Calculated properties

r2SCAN gives ThSi2-type yttrium disilicide (biaxially strained by +3% in the (110) plane, cell otherwise fixed) (remark: without LO-TO splitting) a highest zone-center phonon of 378 cm-1.

r2SCAN gives Y2SSe2 (Immm) (remark: without LO-TO splitting) a highest zone-center phonon of 266 cm-1.

HSE06 gives MoSi2-type Au2Al (I4/mmm) (remark: without LO-TO splitting) a highest zone-center phonon of 193 cm-1.

vdW-DF predicts that InGeTe2 (R-3m) (remark: without LO-TO splitting) has a highest zone-center phonon of 125 cm-1.